First-principles data

According to SevenNet-l3i5 (machine-learned potential), the cadmium tin telluride CdSn4Te5 (space group I4, tetragonal) has an elastic constant C44 of 4.85 GPa, a Poisson's ratio (Hill average) of 0.340, a longitudinal speed of sound in a polycrystal of 2.872 km/s, a transverse speed of sound in a polycrystal of 1.416 km/s and an elastic Debye temperature of 148.7 K. According to DFT (PBEsol), WNiCuAl (space group F-43m) has an elastic constant C44 of 93.38 GPa and a Poisson's ratio (Hill average) of 0.409. According to PET-MAD-S 1.6 (machine-learned potential), the cesium thallium lead chloride CsTlPb2Cl6 (space group R3, rhombohedral) has an elastic constant C44 of 6.93 GPa, a Poisson's ratio (Hill average) of 0.384, a longitudinal speed of sound in a polycrystal of 2.438 km/s, a transverse speed of sound in a polycrystal of 1.058 km/s and an elastic Debye temperature of 108.8 K. At the MACE-MPA-0 (machine-learned potential) level, TiTa3C2P2 (space group P3m1, trigonal) shows an elastic constant C44 of 170.8 GPa, a Poisson's ratio (Hill average) of 0.264, a longitudinal speed of sound in a polycrystal of 6.372 km/s, a transverse speed of sound in a polycrystal of 3.607 km/s and an elastic Debye temperature of 506.6 K. At the Stillinger-Weber (force field) level, Cd3Zn2Te5 (space group I-4m2) shows an elastic constant C44 of 21.56 GPa, a Poisson's ratio (Hill average) of 0.314, a longitudinal speed of sound in a polycrystal of 3.547 km/s, a transverse speed of sound in a polycrystal of 1.848 km/s and an elastic Debye temperature of 194.7 K. At the PET-OMat-S (machine-learned potential) level, Hg2Zn3S3Se2 (space group R3m, rhombohedral) shows an elastic constant C44 of 20.21 GPa, a Poisson's ratio (Hill average) of 0.321, a longitudinal speed of sound in a polycrystal of 3.779 km/s, a transverse speed of sound in a polycrystal of 1.942 km/s and an elastic Debye temperature of 224.0 K. At the DFT (PBEsol) level, the Mg-Ni-Ir compound Mg2NiIr (space group Fm-3m, cubic) shows an elastic constant C44 of 94.32 GPa, a Poisson's ratio (Hill average) of 0.302, a longitudinal speed of sound in a polycrystal of 4.825 km/s, a transverse speed of sound in a polycrystal of 2.570 km/s and an elastic Debye temperature of 353.2 K. According to PET-OMAD-S (machine-learned potential), Ge2MgS2Te (space group P3m1, trigonal) has an elastic constant C44 of 17.10 GPa, a Poisson's ratio (Hill average) of 0.296, a longitudinal speed of sound in a polycrystal of 4.089 km/s, a transverse speed of sound in a polycrystal of 2.200 km/s and an elastic Debye temperature of 263.5 K. At the PET-OMat-S (machine-learned potential) level, the tungsten gallium silicide W2GaSi3 (space group P4mm, tetragonal) shows an elastic constant C44 of 160.2 GPa, a Poisson's ratio (Hill average) of 0.227, a longitudinal speed of sound in a polycrystal of 5.990 km/s, a transverse speed of sound in a polycrystal of 3.560 km/s and an elastic Debye temperature of 485.5 K. According to MACE-MPA-0 (machine-learned potential), CdHgSTe (space group R3m, rhombohedral) has an elastic constant C44 of 12.47 GPa, a Poisson's ratio (Hill average) of 0.336, a longitudinal speed of sound in a polycrystal of 3.050 km/s, a transverse speed of sound in a polycrystal of 1.518 km/s and an elastic Debye temperature of 160.2 K. At the MACE-MPA-0 (machine-learned potential) level, Sb3GaN4 (space group P3m1) shows an elastic constant C44 of 23.01 GPa, a Poisson's ratio (Hill average) of 0.422, a longitudinal speed of sound in a polycrystal of 4.128 km/s, a transverse speed of sound in a polycrystal of 1.518 km/s and an elastic Debye temperature of 203.0 K. At the MACE-MPA-0 (machine-learned potential) level, the tantalum nickel phosphide TaNi2P2 (space group P-3m1, trigonal) shows an elastic constant C44 of 55.37 GPa, a Poisson's ratio (Hill average) of 0.329, a longitudinal speed of sound in a polycrystal of 5.170 km/s, a transverse speed of sound in a polycrystal of 2.610 km/s and an elastic Debye temperature of 365.5 K.